Calculated properties

We ran r2SCAN+SOC on ZnMo2C (space group No. 166) and found that its atomic volume is 13.3 A^3/atom.